Computed values

compound  space group  method  shear modulus μ [GPa]  elastic modulus (E) [GPa]
hexagonal MnPdAs (manganese palladium arsenide)  #189  r2SCAN  19  54
D022 TaAl3  I4/mmm  r2SCAN  115  272
chalcopyrite-type LiPN2  -  r2SCAN  107  258
Sc2Rh3Au3  Pmmm  r2SCAN  73  192
Hf3SiO8  P-43m  r2SCAN  99  263
cubic intermetallic Sr2PdHg  #225  r2SCAN+rVV10  17  44
rhombohedral BiCuP2Se6  #148  r2SCAN+rVV10  15  38
cubic V3Co20B6 (vanadium cobalt boride)  #225  r2SCAN  117  301
orthorhombic K2PtS2 (potassium platinum sulfide)  #71  r2SCAN+rVV10  23  60
trigonal Y9In3N2 (yttrium indium nitride)  #164  r2SCAN  44  109
Mg2Mn3O8  R-3m  r2SCAN+U  73  190
ScTi2O5  Cmcm  r2SCAN  73  192